DFT results

r2SCAN+rVV10 predicts that the potassium uranium fluoride K₂UF₆ (P6̄2m) has a theoretical density of 5.30 g/cm^3, an energy above the lowest-energy combination of other phases of -25 meV atom⁻¹ and an E_coh of 5.16 eV/atom. When it is measured, the density is 5.1 g/cm³ (β1, hexagonal, X-ray diffraction).

r2SCAN+D4 predicts that CuC₃N₃H₄Br (P1̄) has a theoretical density of 2.63 g/cm^3 and an energy above the lowest-energy combination of other phases of 233 meV atom⁻¹.

r²SCAN gives Na₄AlTiSi₂O₈(PO₄) (Cc) a theoretical density of 3.12 g/cm^3, an energy above the lowest-energy combination of other phases of 37 meV atom⁻¹ and an E_coh of 5.61 eV/atom.

r2SCAN+rVV10 gives ScHfSb (I4/mmm) a theoretical density of 8.51 g/cm^3, an energy above the lowest-energy combination of other phases of 26 meV atom⁻¹, an E_coh of 5.32 eV/atom and an electronic density of states at the Fermi level N(E_F) of 0.89 per eV per atom.

optB86b-vdW predicts that ilmenite NaBiO₃ has a theoretical density of 6.37 g/cm^3 and an energy above the lowest-energy combination of other phases of -4 meV atom⁻¹. Measurements on it find a density of 6.5 g/cm³ (given as relative density).

HSE gives Sr₁₆Sc₇GaW₈O₄₈ (P1̄) a theoretical density of 6.53 g/cm^3 and an energy above the lowest-energy combination of other phases of 18 meV atom⁻¹.

r2SCAN+rVV10 gives Ag₂HgSiTe₃S (Cm) a theoretical density of 6.26 g/cm^3, an energy above the lowest-energy combination of other phases of 66 meV atom⁻¹ and an E_coh of 2.98 eV/atom.

r²SCAN predicts that Fe4GeAs3 (Pm) has a theoretical density of 7.74 g/cm^3, an energy above the lowest-energy combination of other phases of 59 meV atom⁻¹, an E_coh of 3.94 eV/atom and an electronic density of states at the Fermi level N(E_F) of 0.49 per eV per atom.

r²SCAN predicts that Ta5Rh (Cmmm) has a theoretical density of 15.96 g/cm^3, an energy above the lowest-energy combination of other phases of 16 meV atom⁻¹, an E_coh of 7.77 eV/atom and an electronic density of states at the Fermi level N(E_F) of 0.82 per eV per atom.

r²SCAN gives NdB3O6 (C2/c) a theoretical density of 4.46 g/cm^3 and an energy above the lowest-energy combination of other phases of 11 meV atom⁻¹.

r2SCANh predicts that ordered InAs₀.₈₇₅P₀.₁₂₅ (F4̄3m) has a theoretical density of 5.49 g/cm^3.

r²SCAN gives La₄ReSi₅O₁₈ (P1) a theoretical density of 4.65 g/cm^3, an energy above the lowest-energy combination of other phases of 141 meV atom⁻¹ and an E_coh of 6.59 eV/atom.

GGA-PBEsol gives intermetallic Ti₅Sn₄ (P6₃/mcm) a theoretical density of 7.11 g/cm^3, an energy above the lowest-energy combination of other phases of 13 meV atom⁻¹ and an electronic density of states at the Fermi level N(E_F) of 0.70 per eV per atom.

r²SCAN gives the zirconium nitride Zr₆N₅ (C2/m) a theoretical density of 7.06 g/cm^3, an energy above the lowest-energy combination of other phases of 0 meV atom⁻¹, an E_coh of 7.07 eV/atom and an electronic density of states at the Fermi level N(E_F) of 0.38 per eV per atom.

r2SCAN+rVV10 predicts that the hafnium nitride Hf₇N₈ (P1̄) has a theoretical density of 12.48 g/cm^3, an energy above the lowest-energy combination of other phases of -2 meV atom⁻¹, an E_coh of 7.66 eV/atom and an electronic density of states at the Fermi level N(E_F) of 0.20 per eV per atom.

optB86b-vdW gives ZnBeSi₂N₄ (I4̄) a theoretical density of 4.13 g/cm^3 and an energy above the lowest-energy combination of other phases of 45 meV atom⁻¹.

r²SCAN gives the zirconium oxide Zr₃O (R32) a theoretical density of 6.69 g/cm^3, an energy above the lowest-energy combination of other phases of -12 meV atom⁻¹, an E_coh of 6.48 eV/atom and an electronic density of states at the Fermi level N(E_F) of 0.37 per eV per atom.

r2SCAN+rVV10 gives Mg4AuIn2 (I4/mmm) a theoretical density of 5.90 g/cm^3, an energy above the lowest-energy combination of other phases of 48 meV atom⁻¹, an E_coh of 2.58 eV/atom and an electronic density of states at the Fermi level N(E_F) of 0.36 per eV per atom.

r²SCAN gives the erbium nickel boride ErNi₂B (Pnma) a theoretical density of 9.92 g/cm^3, an energy above the lowest-energy combination of other phases of 142 meV atom⁻¹ and an electronic density of states at the Fermi level N(E_F) of 0.65 per eV per atom.

r²SCAN gives Cu₂BeSiTe₄ (I4̄2m) a theoretical density of 5.58 g/cm^3, an energy above the lowest-energy combination of other phases of 35 meV atom⁻¹ and an E_coh of 3.35 eV/atom.

r2SCAN+rVV10 predicts that ordered InSb₀.₁₂₅As₀.₈₇₅ (F4̄3m) has a theoretical density of 5.62 g/cm^3, an energy above the lowest-energy combination of other phases of 12 meV atom⁻¹, an E_coh of 3.17 eV/atom and an electronic density of states at the Fermi level N(E_F) of 0.00 per eV per atom.

r2SCAN+U predicts that the copper nickel rhodium oxide CuNi₈Rh₁₅O₃₂ (Cm) has a theoretical density of 7.01 g/cm^3 and an energy above the lowest-energy combination of other phases of 58 meV atom⁻¹.

r²SCAN gives intermetallic LuMn₆Sn₆ (P6/mmm) a theoretical density of 8.17 g/cm^3, an energy above the lowest-energy combination of other phases of 1 meV atom⁻¹, an E_coh of 3.49 eV/atom and an electronic density of states at the Fermi level N(E_F) of 0.51 per eV per atom.

r²SCAN predicts that the cobalt boride Co₅B₁₆ (Pmma) has a theoretical density of 5.17 g/cm^3, an energy above the lowest-energy combination of other phases of 30 meV atom⁻¹, an E_coh of 5.95 eV/atom and an electronic density of states at the Fermi level N(E_F) of 0.20 per eV per atom.

GGA-PBEsol predicts that ThCr2Si2-type YIr₂Si₂ has a theoretical density of 10.89 g/cm^3, an energy above the lowest-energy combination of other phases of -86 meV atom⁻¹ and an electronic density of states at the Fermi level N(E_F) of 0.39 per eV per atom.

r2SCAN+U+rVV10 gives the barium vanadium oxide Ba₈V₇O₂₂ (C2/m) a theoretical density of 5.49 g/cm^3 and an energy above the lowest-energy combination of other phases of -2 meV atom⁻¹.

r²SCAN gives CuGe12Si16As3 (P1) a theoretical density of 3.93 g/cm^3, an energy above the lowest-energy combination of other phases of 59 meV atom⁻¹ and an E_coh of 4.15 eV/atom.

r²SCAN gives intermetallic Sc₂RhGa₈ (P4/mmm) a theoretical density of 6.74 g/cm^3, an energy above the lowest-energy combination of other phases of 0 meV atom⁻¹, an E_coh of 3.84 eV/atom and an electronic density of states at the Fermi level N(E_F) of 0.32 per eV per atom.

r²SCAN gives the rhodium tungsten oxide Rh₂WO₆ (P4₂/mnm) a theoretical density of 8.31 g/cm^3, an energy above the lowest-energy combination of other phases of -5 meV atom⁻¹ and an E_coh of 5.50 eV/atom.

r2SCAN+rVV10 gives AgIn2SbTe2 (Cm) (no spin) a theoretical density of 5.82 g/cm^3 and an E_coh of 2.98 eV/atom.

r²SCAN gives wurtz-stannite Cu₂HgSiS₄ a theoretical density of 5.24 g/cm^3, an energy above the lowest-energy combination of other phases of -1 meV atom⁻¹ and an E_coh of 3.58 eV/atom. As measured, it has a density of 5.218 g/cm³ (wurtz-stannite, 300 K, X-ray).

r2SCAN+rVV10 gives Cu₈Mg₁₆In₇MoSe₃₂ (P1) a theoretical density of 4.49 g/cm^3, an energy above the lowest-energy combination of other phases of 85 meV atom⁻¹, an E_coh of 3.63 eV/atom and an electronic density of states at the Fermi level N(E_F) of 0.00 per eV per atom.